First-principles data

ScVZn2 (P4/mmm, no. 123), ferromagnetic order | SCAN | density of states N(E) averaged over approximately EF ± 0.4 eV 0.567 states/eV per atom | near-EF spin polarization -14.94 % | maximum local spin moment 2.031 Bohr magnetons
Li2Hg2Sn2Sb3As (Fmm2, no. 42) | PBE | volume per atom 29.4 Å³/atom
SnPtS4, 2D sheet, biaxially strained in plane by -1% | HSE06@PBE | calculated bandgap energy 2.06 eV
YRu3Si2 (P6/mmm, no. 191) | PBEsol | unit-cell edge length a 5.489 angstrom | lattice parameter c 3.614 angstrom | volumetric mass density 7.894 g/cc | mean NN distance 2.531 angstrom | distance from yttrium to the closest atom in its first coordination shell 3.169 angstrom | maximum first-shell Y–neighbour separation r_max 3.614 angstrom
rock salt AgCl, biaxially strained by -3% in the (110) plane | HSE06@PBE | calculated bandgap energy 2.21 eV; vs measured: unstrained AgCl (rock-salt, Fm-3m): band gap = 3.2 eV (300 K, indirect)
TiPdSi2 (Pmc21, no. 26), biaxially strained by +0.5% in the (100) plane | PBEsol | calculated bandgap energy 0.00 eV
Sr2MnCoO6 (P4/mmm, no. 123), uniaxial strain ε = -1% along [110] | PBEsol | volume per atom 10.8 Å³/atom
CsHgBr3 (P63mc) | PBEsol | enthalpy of formation -1.14 eV atom⁻¹